First-principles data

Hf₂GeSiO₈ (space group Cmm2), point defect Nb_Hf (site 1 of 2), 1 in 8; GGA-PBEsol; total spin moment per cell: 1 μB
Heusler VNi₂Ga, (110) surface plane, 8.1 Å film; HSE (remark: doubtful: it includes the strain energy of another functional's geometry); surface formation energy: 2.08 J/m2